DFT results

| Crystal | Symmetry | Theory | Unscreened Drude plasma energy [eV] | Minimum unscreened ħω_p over polarizations [eV] | Lowest plasmon frequency [eV] | Plasmonic FOM (−Re ε/Im ε) at 633 nm | Solar absorptance αs (opaque) [%] | Visible light transmission (VLT) through a 10 nm film [%] |
|---|---|---|---|---|---|---|---|---|
| Ag3Ga2Al | Pmmn, No. 59 | DFT (r2SCAN) | 6.33 | 5.69 | 10.96 | 0.94 | 23 | 16 |